Calculated properties

formula	space group	case	theory	LDA-calculated energy gap [eV]
Ta2Hf2C3	#12	compare: mixture	LDA	0.00
Al2Co2Si	#164	compare: elements	LDA	0.00
NiMg4	#87	compare: mixture	LDA	0.00